Calculated properties

Crystal, Symmetry, Case, Method, Remark, Result
clean (111) surface of iridium, -, "C atom (in C2H6N; bonded to 3 H and N; one of 2 alike) of the adsorbed product of the step SiMe3* → SiMe2* + Me* (earlier: SiMe3(NMe2) dissociates at its bond to NMe2), areal coverage of 0.98 per square nanometer", RPBE ΔSCF on r2SCAN+rVV10 geometries, "its lab check passed, but had no case like this; the product may have lower forms", "core-level C 1s binding energy (from the Fermi level, calibrated to one measured line) 284.93 eV"
CoSi2, Fm-3m, "cleavage on the (110) plane, fluorite-type structure, cut between atomic planes 1.88 Å apart, with Co and Si outermost on both sides", RPBE on rescaled r2SCAN geometries, not checked against measurements, "relaxed work of separation (both faces together, in the 1×1 cell) 3.09 J/m²; rigid work of separation (both faces together, unrelaxed) 3.14 J/m²; peak traction (in rigid separation, estimated at r2SCAN's peak opening) 26.3 GPa"